Computed values

C2H10F10N2Np2 (space group C2/c) by r2SCAN+rVV10 shifted to the HSE06 gap -> long-wavelength refractive index 1.59, electronic dielectric constant 2.53, n(589 nm) 1.61, static electronic birefringence 0.009, birefringence at a wavelength of 589 nm 0.012, reciprocal dispersive power 57